Calculated properties

amorphous InGaZnO$_{4}$ quenched at 270 K/ps, O atom (bonded to 2 In, 1 Ga and 1 Zn; to 2 In and 1 Ga without the defect; 3.73 Å from the defect) at an O vacancy holding one H (charge +1; as H on metal; the missing O was bonded to 1 In and 2 Zn; nearest metals Zn at 1.8 Å, In at 2.2 Å, Zn at 2.3 Å, In at 2.8 Å and Ga at 3.1 Å); HSE06 on r2SCAN geometries (remark: such values missed their lab check; a learned potential made the glass; includes a lasting rearrangement of the glass); ¹⁷O quadrupole coupling constant (C_Q) 5.41 MHz
In-Ga-Zn oxide (amorphous, 2:1:1 metal atomic ratio), O atom (bonded to 2 In and 1 Zn; 2.34 Å from the defect) at interstitial H (charge +1; as a hydroxyl; nearest metals Zn at 2.4 Å, Ga at 2.5 Å, In at 2.7 Å, Zn at 2.8 Å and Ga at 3.1 Å); HSE06 on r2SCAN geometries (remark: such values missed their lab check; a learned potential made the glass); ¹⁷O quadrupole coupling constant (C_Q) 2.86 MHz
amorphous form of Ga$_{2}$O$_{3}$, O atom (bonded to 3 Ga; 2.49 Å from the defect) at interstitial H (charge -1; as H on metal; nearest metals Ga at 1.6 Å, Ga at 2.1 Å, Ga at 2.8 Å, Ga at 2.8 Å and Ga at 3.5 Å); HSE06 on r2SCAN geometries (remark: such values missed their lab check; a learned potential made the glass; usually not the lowest form at this charge); ¹⁷O quadrupole coupling constant (C_Q) 6.59 MHz
In-Ga-Zn oxide (amorphous, 1:3:6 metal atomic ratio), O atom (bonded to 1 In and 3 Zn at 1.94 to 2.08 Å), quenched, defect-free, sample ID 2; r2SCAN with semicore states (remark: such values missed their lab check; a learned potential made the glass); ¹⁷O quadrupole coupling constant (C_Q) 1.37 MHz